{"formula": "ordered MoS0.25Te1.75", "sg": "P3m1", "xc": "r2SCAN+rVV10", "lowest q = 0 optical phonon frequency ν_opt (minus sign if imaginary) [cm-1]": 16.05}